DFT results

According to DD-PBE0 on HSE06 geometries, the Ag interstitial in wurtzite GaN (space group P6₃mc, no. 186) (charge +2, spin 1/2, about Cs symmetry, nucleus: Ga with 4 N at 1.90 to 2.01 Å and 1 Ag at 2.57 Å, 2.01 Å from the atom with the most spin, mean of 2 alike) (remark: the isotropic part lacks core polarization) has an isotropic ⁶⁹Ga hyperfine coupling a of -73.3 MHz and an axial ⁶⁹Ga hyperfine coupling b (A∥ = a + 2b) of -1.40 MHz.